{"compound": "BaRhO6I", "space_group": "P312", "method": "mBEEF", "remark": "doubtful", "electron effective mass [m_0]": 1.12}
{"compound": "SnInAlMgO6", "space_group": "#146", "method": "DFT-r2SCAN", "electron effective mass [m_0]": 0.29}